* GaTe2Tl (I4/mcm), (100)-oriented surface: r²SCAN surface energy 0.19 J/m2
* O6Sc2W (P42/mnm), (211)-oriented surface: r²SCAN surface energy 1.23 J/m2